Computed values

According to r2SCAN, Sn4Ni3 (space group C2/m) (T = 600 K) (remark: metallic, and in good metals electrons carry most of the heat; by r2SCAN, their part is 56 W/(m K) at 300 K; the lattice part leaves out scattering by electrons, so may be too high) has a lattice thermal conductivity (kL) of 2.0 W/mK, a lattice contribution to thermal conductivity in the isotopically pure limit of 2.0 W/mK, a polycrystalline lattice thermal conductivity (100 nm grain size) of 1.6 W/mK, a thermal diffusivity of the lattice of 0.86 mm²/s, an isochoric volumetric heat capacity of 2.31 MJ/(m³ K) and a heat-capacity-weighted anharmonic linewidth (% of frequency) of 4.0.

At the r2SCAN+U level, MnSiO3 (space group P21/c) (at 300 K) shows a lattice thermal conductivity along the a axis of 3.5 W/mK, a κph ∥ b of 2.8 W/mK and a phonon thermal conductivity parallel to c of 5.5 W/mK.

At the r2SCAN+U level, K2NiF4-type CoLaSrO4 (space group I4mm) (T = 300 K) shows a lattice thermal conductivity (kL) of 7.3 W/mK, a lattice contribution to thermal conductivity in the isotopically pure limit of 7.4 W/mK, a polycrystalline lattice thermal conductivity (100 nm grain size) of 4.8 W/mK, a thermal diffusivity of the lattice of 2.8 mm²/s, an isochoric volumetric heat capacity of 2.66 MJ/(m³ K) and a heat-capacity-weighted anharmonic linewidth (% of frequency) of 2.3.

At the r2SCAN+rVV10 level, Ba2OBr2 (space group Ibam) (T = 300 K) shows a lattice thermal conductivity (kL) of 1.2 W/mK, a lattice contribution to thermal conductivity in the isotopically pure limit of 1.2 W/mK, a polycrystalline lattice thermal conductivity (100 nm grain size) of 0.98 W/mK, a thermal diffusivity of the lattice of 0.92 mm²/s, an isochoric volumetric heat capacity of 1.27 MJ/(m³ K) and a heat-capacity-weighted anharmonic linewidth (% of frequency) of 3.4.

According to r2SCAN, Mg3BeAl8O16 (space group P63mc) (at 600 K) has a lattice thermal conductivity (kL) of 10 W/mK, a lattice contribution to thermal conductivity in the isotopically pure limit of 10 W/mK, a polycrystalline lattice thermal conductivity (100 nm grain size) of 7.5 W/mK, a thermal diffusivity of the lattice of 2.5 mm²/s, an isochoric volumetric heat capacity of 4.00 MJ/(m³ K) and a heat-capacity-weighted anharmonic linewidth (% of frequency) of 1.7.

At the r2SCAN+U level, CoYSr3O6 (space group R-3c) (T = 600 K) shows a lattice thermal conductivity (kL) of 3.8 W/mK, a lattice contribution to thermal conductivity in the isotopically pure limit of 3.8 W/mK, a polycrystalline lattice thermal conductivity (100 nm grain size) of 3.0 W/mK, a thermal diffusivity of the lattice of 1.3 mm²/s, an isochoric volumetric heat capacity of 2.86 MJ/(m³ K) and a heat-capacity-weighted anharmonic linewidth (% of frequency) of 3.3.

At the r2SCAN level, CdCu2SiSe4 (space group I-42m) (T = 300 K) shows a lattice thermal conductivity (kL) of 3.4 W/mK, a lattice contribution to thermal conductivity in the isotopically pure limit of 3.4 W/mK, a polycrystalline lattice thermal conductivity (100 nm grain size) of 1.6 W/mK, a thermal diffusivity of the lattice of 1.9 mm²/s, an isochoric volumetric heat capacity of 1.73 MJ/(m³ K) and a heat-capacity-weighted anharmonic linewidth (% of frequency) of 3.7.

According to r2SCAN+U, V3NbO8 (space group Cm) (T = 300 K) has a lattice thermal conductivity (kL) of 6.4 W/mK, a lattice contribution to thermal conductivity in the isotopically pure limit of 6.4 W/mK, a polycrystalline lattice thermal conductivity (100 nm grain size) of 4.3 W/mK, a thermal diffusivity of the lattice of 2.5 mm²/s, an isochoric volumetric heat capacity of 2.53 MJ/(m³ K) and a heat-capacity-weighted anharmonic linewidth (% of frequency) of 2.1.

According to r2SCAN, double perovskite TaScCa2O6 (T = 600 K) has a lattice thermal conductivity along the a axis of 2.8 W/mK, a κph ∥ b of 2.6 W/mK and a phonon thermal conductivity parallel to c of 2.8 W/mK.

According to r2SCAN, ScInO3 (space group P63/mmc) (at 600 K) has a lattice thermal conductivity (kL) of 6.2 W/mK, a lattice contribution to thermal conductivity in the isotopically pure limit of 6.2 W/mK, a polycrystalline lattice thermal conductivity (100 nm grain size) of 4.9 W/mK, a thermal diffusivity of the lattice of 2.1 mm²/s, an isochoric volumetric heat capacity of 3.02 MJ/(m³ K) and a heat-capacity-weighted anharmonic linewidth (% of frequency) of 4.7.

At the r2SCAN level, Ba2ScHO3 (space group I4mm) (at 600 K) shows a lattice thermal conductivity (kL) of 2.7 W/mK, a lattice contribution to thermal conductivity in the isotopically pure limit of 2.7 W/mK, a polycrystalline lattice thermal conductivity (100 nm grain size) of 2.0 W/mK, a thermal diffusivity of the lattice of 1.2 mm²/s, an isochoric volumetric heat capacity of 2.31 MJ/(m³ K) and a heat-capacity-weighted anharmonic linewidth (% of frequency) of 7.7.

According to r2SCAN+U, beta-ferrous sulfate (T = 600 K) has a lattice thermal conductivity along the a axis of 1.7 W/mK, a κph ∥ b of 1.4 W/mK and a phonon thermal conductivity parallel to c of 1.4 W/mK.

At the r2SCAN+rVV10 level, NaNdSe2 (space group R-3m) (at 300 K) shows a lattice thermal conductivity along the a axis of 4.5 W/mK, a κph ∥ b of 4.5 W/mK and a phonon thermal conductivity parallel to c of 1.5 W/mK.

According to r2SCAN, Mg3SiO4F2 (space group Pnma) (at 600 K) has a lattice thermal conductivity along the a axis of 4.3 W/mK, a κph ∥ b of 4.6 W/mK and a phonon thermal conductivity parallel to c of 5.3 W/mK.

According to r2SCAN, Ti3O (space group P312) (T = 600 K) (remark: metallic, and in good metals electrons carry most of the heat; the lattice part leaves out scattering by electrons, so may be too high) has a lattice thermal conductivity (kL) of 7.7 W/mK, a lattice contribution to thermal conductivity in the isotopically pure limit of 7.8 W/mK, a polycrystalline lattice thermal conductivity (100 nm grain size) of 5.9 W/mK, a thermal diffusivity of the lattice of 2.6 mm²/s, an isochoric volumetric heat capacity of 2.93 MJ/(m³ K) and a heat-capacity-weighted anharmonic linewidth (% of frequency) of 1.4.

At the r2SCAN level, AlGaCuO4 (space group P4_122) (T = 600 K) shows a lattice thermal conductivity (kL) of 7.1 W/mK, a lattice contribution to thermal conductivity in the isotopically pure limit of 7.1 W/mK, a polycrystalline lattice thermal conductivity (100 nm grain size) of 4.6 W/mK, a thermal diffusivity of the lattice of 1.8 mm²/s, an isochoric volumetric heat capacity of 3.88 MJ/(m³ K) and a heat-capacity-weighted anharmonic linewidth (% of frequency) of 3.5.

At the r2SCAN level, terbium scandate (space group Pnma) (T = 600 K) shows a lattice thermal conductivity (kL) of 2.0 W/mK, a lattice contribution to thermal conductivity in the isotopically pure limit of 2.0 W/mK, a polycrystalline lattice thermal conductivity (100 nm grain size) of 1.7 W/mK, a thermal diffusivity of the lattice of 0.62 mm²/s, an isochoric volumetric heat capacity of 3.16 MJ/(m³ K) and a heat-capacity-weighted anharmonic linewidth (% of frequency) of 7.2.

At the r2SCAN level, beryllium sulfide (space group P4_2/mnm) (T = 300 K) shows a lattice thermal conductivity along the a axis of 54 W/mK, a κph ∥ b of 54 W/mK and a phonon thermal conductivity parallel to c of 94 W/mK.

According to r2SCAN, ULiN2 (space group I4_1/amd) (T = 600 K) has a lattice thermal conductivity (kL) of 5.0 W/mK, a lattice contribution to thermal conductivity in the isotopically pure limit of 5.0 W/mK, a polycrystalline lattice thermal conductivity (100 nm grain size) of 3.3 W/mK, a thermal diffusivity of the lattice of 1.7 mm²/s, an isochoric volumetric heat capacity of 2.93 MJ/(m³ K) and a heat-capacity-weighted anharmonic linewidth (% of frequency) of 6.4.

According to r2SCAN, Cd4Be3Si3O12Te (space group P-43n) (at 600 K) has a lattice thermal conductivity (kL) of 2.5 W/mK, a lattice contribution to thermal conductivity in the isotopically pure limit of 2.6 W/mK, a polycrystalline lattice thermal conductivity (100 nm grain size) of 1.8 W/mK, a thermal diffusivity of the lattice of 0.96 mm²/s, an isochoric volumetric heat capacity of 2.64 MJ/(m³ K) and a heat-capacity-weighted anharmonic linewidth (% of frequency) of 3.3.

At the r2SCAN level, GaYSr2S5 (space group Cmc2_1) (T = 600 K) shows a lattice thermal conductivity (kL) of 1.3 W/mK, a lattice contribution to thermal conductivity in the isotopically pure limit of 1.3 W/mK, a polycrystalline lattice thermal conductivity (100 nm grain size) of 1.1 W/mK, a thermal diffusivity of the lattice of 0.74 mm²/s, an isochoric volumetric heat capacity of 1.69 MJ/(m³ K) and a heat-capacity-weighted anharmonic linewidth (% of frequency) of 4.2.

At the r2SCAN level, HfZrRh2Sb2 (space group R3m) (at 300 K) shows a lattice thermal conductivity along the a axis of 14 W/mK, a κph ∥ b of 14 W/mK and a phonon thermal conductivity parallel to c of 13 W/mK.

According to r2SCAN, MoO2-type technetium dioxide (T = 300 K) has a lattice thermal conductivity along the a axis of 28 W/mK, a κph ∥ b of 36 W/mK and a phonon thermal conductivity parallel to c of 29 W/mK.

At the r2SCAN level, cubic boron arsenide (space group F-43m) (T = 300 K) shows a lattice thermal conductivity (kL) of 1400 W/mK, a lattice contribution to thermal conductivity in the isotopically pure limit of 1700 W/mK, a polycrystalline lattice thermal conductivity (100 nm grain size) of 110 W/mK, a thermal diffusivity of the lattice of 680 mm²/s, an isochoric volumetric heat capacity of 2.07 MJ/(m³ K) and a heat-capacity-weighted anharmonic linewidth (% of frequency) of 0.028. Measurements on BAs (F-43m) find a thermal conductivity of 1300 W/(m K) (cubic).